First-principles data

| compound | symmetry | case | method | remark | result |
|---|---|---|---|---|---|
| GaHf₂N | P6₃/mmc, #194 | - | r2SCAN+D3(BJ)-ATM | - | ΔEf -1.2 eV atom⁻¹ |
| NiWO4 | P2/c | +2% biaxial strain in the (001) plane, other dimensions held | HSE06 | not the ground state | mean distance to the closest neighbouring atom 1.875 angstrom; shortest W nearest-neighbour distance 1.795 angstrom; longest W–X distance (X = first-shell neighbor) 2.143 angstrom |